We ran r²SCAN on In3Ni2Ti3 (No. 189) and found that its shortest Ti–Ni bond length is 2.63 Å and its shortest Ni–In bond length is 2.76 Å.

We ran r²SCAN on Y8P3SeS4 (R-3m) and found that its shortest Y–S bond length is 2.75 Å, its shortest Y–P bond length is 2.77 Å and its shortest Y–Se bond length is 2.87 Å.